| Crystal | System | Theory | Remark | Thermodynamic transition level ε(+1/0) relative to the valence band maximum at a hydrostatic volumetric strain of -1.5% [eV] | Thermodynamic transition level ε(+1/0) relative to the valence band maximum at a hydrostatic volumetric strain of +1.5% [eV] | (+1/0) charge transition level above the VBM at -2% biaxial strain in the (001) plane [eV] | (+1/0) charge transition level above the VBM at +2% biaxial strain in the (001) plane [eV] | Defect level E(+1/0) − E_v in the most stable orientation, uniaxially stressed along [100] to -1% strain [eV] | Defect level E(+1/0) − E_v in the most stable orientation, uniaxially stressed along [100] to +1% strain [eV] |
|---|---|---|---|---|---|---|---|---|---|
| GaN | As_N, in its lowest form at each charge | DFT-HSE06 | not checked against measurements | 0.458 | 0.452 | 0.488 | 0.308 | 0.472 | 0.453 |